{"compound": "rhombohedral La12Ga6C", "space_group": "R-3", "method": "DFT (r2SCAN)", "La–C nearest-neighbor distance [Å]": 2.59, "La–Ga nearest-neighbor distance [Å]": 3.05}